{"compound": "Sc2SbTe", "space_group": "P63/mmc", "method": "the Boltzmann equation for a metal (on r²SCAN's electron-phonon coupling, with PBEsol's spin-orbit correction)", "mean free path of electrons at 300 K in r2SCAN, with any correction for spin-orbit coupling [nm]": 6.1, "phonon-limited resistivity at 300 K [μΩ cm]": 34.37, "resistivity at 300 K of a square wire 8 nm wide in r2SCAN, with any correction for spin-orbit coupling [μΩ cm]": 41.6, "Drude lifetime of the electrons at 300 K in r2SCAN, with any correction for spin-orbit coupling [fs]": 14.1, "ratio of the highest to the lowest resistivity by direction in r2SCAN, with any correction for spin-orbit coupling": 2.73, "phonon-limited resistivity at 300 K along the best direction in r2SCAN, with any correction for spin-orbit coupling [μΩ cm]": 27.11}
{"compound": "trigonal MoTeSe", "space_group": "P-3m1", "method": "r²SCAN with independent particles and HSE06's gap", "spread of the onset of absorption between polarisations [eV]": 0.27, "electronic permittivity by independent particles": 14.53, "limiting solar efficiency of a film 500 nm thick [%]": 12.7, "absorption coefficient at 589 nm [per μm]": 27.81}
{"compound": "orthorhombic ErTl", "space_group": "Cmcm", "method": "r2SCAN", "formation energy [eV/atom]": -0.43}
{"compound": "cubic Y4MgCo(2 1 1) surface", "space_group": "F-43m", "method": "r2SCAN", "surface energy [J/m2]": 1.09}
{"compound": "Ba4Mn3O10", "space_group": "Cmce", "method": "Boltzmann equation in r²SCAN+U", "remark": "without scattering by spins", "ratio of the best direction's lattice thermal conductivity to the worst's at 300 K by the Boltzmann equation in r2SCAN+U": 1.69, "lattice thermal conductivity in its worst direction at 300 K by the Boltzmann equation in r2SCAN+U [W/(m K)]": 2.27, "mean lattice thermal conductivity in r2SCAN+U at 300 K [W/(m K)]": 3.00}
{"compound": "Nd2SnTe", "space_group": "I41/amd", "system": "temperature: 300", "method": "Boltzmann equation in PET-OMat, on a structure that the potential relaxed and DFT didn't", "remark": "without scattering by electrons; metallic, and in good metals electrons carry most of the heat; the lattice part leaves out scattering by electrons, so may be too high", "lattice thermal conductivity along b at 300 K by the Boltzmann equation in a learned potential [W/(m K)]": 19.65, "lattice thermal conductivity along c at 300 K by the Boltzmann equation in a learned potential [W/(m K)]": 13.95}
{"compound": "hexagonal Li2Ca3N6", "space_group": "P63/mcm", "method": "G0W0 from r²SCAN", "narrowing of the bands at the Fermi level by G0W0 from r2SCAN [%]": 3, "occupied bandwidth by G0W0 from r2SCAN [eV]": 2.49, "quasiparticle weight Z at the Fermi level by G0W0 from r2SCAN": 0.569}
{"compound": "CrAs", "space_group": "P63/mmc", "system": "(20-23) surface", "method": "r2SCAN", "work function [eV]": 4.74}
{"compound": "trigonal HfZrN", "space_group": "P3m1", "method": "r2SCAN", "magnetic moment [μB/atom]": 0.07}
{"compound": "orthorhombic ordered In2Se0.5S2.5", "space_group": "Pmmn", "method": "r2SCAN", "depth of absorption at 30.4 nm by TDDFT [nm]": 41.8, "depth of absorption at 58.4 nm by TDDFT [nm]": 18.5, "reflectance at 30.4 nm by TDDFT [%]": 0.14, "reflectance at 58.4 nm by TDDFT [%]": 4.4}
{"compound": "tetragonal BeGeP2", "space_group": "I-42d", "method": "AMSET without the carriers' screening of phonons (r²SCAN's bands fitted to HSE06's, with spin-orbit coupling)", "share of polar phonons in the pure crystal's scattering of holes at 600 K [%]": 82, "ratio of the best axis's peak power factor with holes at 600 K by AMSET to the worst axis's at that doping": 1.0, "peak power factor with holes at 600 K by AMSET along the best axis [μW/(cm K²)]": 62.7, "conductivity with 10¹⁹ holes per cm³ at 600 K by AMSET [S/cm]": 120, "mobility with 10¹⁹ holes per cm³ at 600 K by AMSET [cm²/(V s)]": 75}
{"compound": "orthorhombic LiMg3Ga3(0 2 1) surface", "space_group": "Cmcm", "method": "r2SCAN", "remark": "perhaps lowered by a distortion", "surface energy [J/m2]": 0.69}
{"compound": "rhombohedral Ag6InF12", "space_group": "R-3", "method": "HSE06", "computed least direct gap [eV]": 0.34}
{"compound": "rhombohedral Mo3N2", "space_group": "R-3m", "method": "rev-vdW-DF2", "magnetic moment [μB/atom]": 0.00}
{"compound": "Bi2Ti2O7", "space_group": "Fd-3m", "method": "G0W0 from r²SCAN", "complexity factor of the electrons by G0W0": 3.6, "electron mass by G0W0, in the lightest direction [mₑ]": 0.69, "electron mass by G0W0, in the heaviest direction [mₑ]": 0.69, "assured complexity factor of the electrons by G0W0": 3.6, "assured density-of-states mass of the electrons by G0W0 [mₑ]": 1.63}
{"compound": "orthorhombic VCo", "space_group": "Cmmm", "system": "spin polarization neglected", "method": "r2SCAN", "volume [Å³/atom]": 11.4}
{"compound": "tetragonal Sc4SbTe3", "space_group": "I4/mmm", "method": "r2SCAN", "formation energy [eV/atom]": -1.25}
{"compound": "triclinic Ba2La2MgZr3O12", "space_group": "P1", "method": "r2SCAN", "density [g/cm³]": 6.15, "energy above competing phases [meV/atom]": 46, "cohesive energy [eV/atom]": 6.79}
{"compound": "NaNi3O6", "space_group": "C2/m", "system": "(001) surface", "method": "r2SCAN", "surface energy [J/m2]": 0.50}
{"compound": "monoclinic Ag2Au9In", "space_group": "C2/m", "method": "r2SCAN", "resistivity at 300 K of a square wire 8 nm wide in r2SCAN [μΩ cm]": 17.4}
{"compound": "hexagonal YPd2Al3(20-21) surface", "space_group": "P6/mmm", "method": "r2SCAN", "work function [eV]": 4.07}
{"compound": "rhombohedral Ba2As", "space_group": "R-3m", "method": "r²SCAN+rVV10", "remark": "the magnetic order is undecided", "magnetic moment [μB/atom]": 0.30}
{"compound": "tetragonal KInTe2", "space_group": "I4/mcm", "method": "HSE06", "formation energy [eV/atom]": -0.84}
{"compound": "cubic ordered Mg0.75Zn0.25Se(3 3 1) surface", "space_group": "P-43m", "method": "r2SCAN", "surface energy [J/m2]": 0.66}
{"compound": "PrGeSi", "space_group": "Imma", "method": "r2SCAN", "width of the hyperbolic range of photon energy [eV]": 0.00, "chroma C*": 4, "lightness L*": 81, "redness a*": 1, "yellowness b*": 4, "least plasma energy over polarisations [eV]": 4.28}
{"compound": "AlGeTe", "space_group": "R-3m", "method": "r2SCAN", "density [g/cm³]": 4.32, "energy above competing phases [meV/atom]": -37, "cohesive energy [eV/atom]": 3.60}
{"compound": "orthorhombic Sr2Si", "system": "carriers: holes", "method": "HSE06", "hole mass in HSE06, in the lightest direction [mₑ]": 0.33, "hole mass in HSE06, in the heaviest direction [mₑ]": 3.25, "assured density-of-states mass of the holes in HSE06 [mₑ]": 1.56, "complexity factor of the holes in HSE06": 3.5, "assured complexity factor of the holes in HSE06": 3.5, "least vertical distance from the holes' band to the next, near its edge, in HSE06 [eV]": 0.01}
{"compound": "tetragonal Mn6FeCo", "space_group": "P4/mmm", "method": "r²SCAN+DMFT at 600 K with a fixed double counting, paramagnetic, from the conductivity under 0.5 eV", "plasma energy of the conductivity under 0.5 eV by DMFT [eV]": 4.94}
{"compound": "orthorhombic Y3S4", "space_group": "Cmmm", "method": "r2SCAN", "volume [Å³/atom]": 24.0}
{"compound": "triclinic CuFe2V3O12", "space_group": "P-1", "method": "r²SCAN+U", "shear modulus [GPa]": 34, "Young's modulus [GPa]": 88}
{"compound": "Mg2GeO4", "space_group": "Fd-3m", "method": "DD-r²SCANH with spin-orbit coupling", "excess of the least direct gap over the band gap by DD-r2SCANH [eV]": 0.00}
{"compound": "cubic ZrRh2Au", "space_group": "Fm-3m", "method": "G0W0 from r²SCAN", "lifetime of electrons at 2 eV by G0W0 [fs]": 9.1, "inelastic mean free path of electrons at 2 eV by G0W0 [nm]": 3.7, "inelastic mean free path of electrons at 5 eV by G0W0 [nm]": 2.0, "lifetime of holes at 2 eV by G0W0 [fs]": 2.7, "inelastic mean free path of holes at 2 eV by G0W0 [nm]": 0.9}